First-principles data

HfO2 (polar orthorhombic, No. 29) doped with Si and Ti on 3.12% and 3.12% of the cation sites respectively, no applied stress, Hf30SiTiO64 quasirandom supercell (one configuration), homogeneous reversal via polar-spacer layer interchange by DFT (LDA) (remark: the same calculation in r2SCAN+rVV10 missed its lab check; real films switch at far lower fields) -> intrinsic coercive field from the path's steepest slope (forward) 16.1 MV/cm, intrinsic coercive field from the path's steepest slope (backward) 15.3 MV/cm
Hf0.5Zr0.5O2 (polar orthorhombic, No. 29) doped with Sr and Ta on 3.12% and 6.25% of the cation sites respectively, zero external stress, single Zr15Hf14Ta2SrO64 SQS cell, concerted ferroelectric switching by O migration across the cation layers via Pbcm by r2SCAN+rVV10 (remark: this method missed its lab check; real films switch at far lower fields) -> intrinsic coercive field from the path's steepest slope (forward) 15.9 MV/cm, intrinsic coercive field from the path's steepest slope (backward) 16.5 MV/cm
cation–anion codoped Pca2₁ HfO2 (Al on 3.12% of cation sites, H on 1.56% of anion sites), zero stress, single Hf31AlO63H SQS, homogeneous polarization switching via the tetragonal phase by DFT-PBEsol (remark: the same calculation in r2SCAN+rVV10 missed its lab check; the tetragonal structure is distorted; real films switch at far lower fields) -> intrinsic coercive field from the path's steepest slope (forward) 18.8 MV/cm, intrinsic coercive field from the path's steepest slope (backward) 16.9 MV/cm
Be and Si co-doped wurtzite GaN (25% and 25% of cation sites, respectively), zero pressure, single Ga24Be12Si12N48 SQS realization, uniform (no nucleation or domain walls) switching through the layered hexagonal structure by DFT (LDA) (remark: the same calculation in r2SCAN+rVV10 missed its lab check; real films switch at far lower fields) -> intrinsic coercive field from the path's steepest slope (forward) 41.3 MV/cm, intrinsic coercive field from the path's steepest slope (backward) 42.4 MV/cm
ZrO2 (polar orthorhombic, No. 29) doped with Ge and Ce on 3.12% and 3.12% of the cation sites respectively, no applied stress, Zr30GeCeO64 quasirandom supercell (one configuration), homogeneous reversal via polar-spacer layer interchange by DFT-PBEsol (remark: the same calculation in r2SCAN+rVV10 missed its lab check; real films switch at far lower fields) -> intrinsic coercive field from the path's steepest slope (forward) 8.0 MV/cm, intrinsic coercive field from the path's steepest slope (backward) 6.8 MV/cm
polar orthorhombic (Pca21) Hf0.5Zr0.5O2 with uncompensated vacancies on 1.56% of the O sites, (111) film at -2% biaxial strain, one quasi-random Hf16Zr16O63 cell, uniform polarization reversal through the tetragonal structure by DFT-r2SCAN (remark: the same calculation in r2SCAN+rVV10 missed its lab check; real films switch at far lower fields) -> intrinsic coercive field from the path's steepest slope (forward) 10.0 MV/cm, intrinsic coercive field from the path's steepest slope (backward) 11.2 MV/cm
polar orthorhombic (Pca21) ZrO2 with Ca on 3.12% of the cation sites, compensating vacancies on 1.56% of the O sites and uncompensated vacancies on 3.12% of the O sites, stress-free, one quasi-random Zr31CaO61 cell, uniform polarization reversal with the polar and spacer layers swapping roles by DFT (LDA) (remark: the same calculation in r2SCAN+rVV10 missed its lab check; an electronic state is unsure; real films switch at far lower fields) -> intrinsic coercive field from the path's steepest slope (forward) 8.9 MV/cm, intrinsic coercive field from the path's steepest slope (backward) 7.2 MV/cm
wurtzite AlN with Y on 8.33% of the cation sites, (0001) film at +2% biaxial strain, one quasi-random Al44Y4N48 cell, uniform polarization reversal through the layered hexagonal structure by DFT (LDA) (remark: the same calculation in r2SCAN+rVV10 missed its lab check; real films switch at far lower fields) -> intrinsic coercive field from the path's steepest slope (forward) 24.5 MV/cm, intrinsic coercive field from the path's steepest slope (backward) 24.5 MV/cm